Q: What does LDA give for BaPdSi<sub>2</sub> (R-3m, rhombohedral)?
A: The cell volume per atom is 21.5 Å3/atom.